Simulation summary

With HSE06, we obtain for monoclinic Ag<sub>2</sub>Zn<sub>3</sub>Ga<sub>2</sub> (C2/m) (remark: doubtful: it includes the strain energy of another functional's geometry) a heat of formation of 0.03 eV per atom.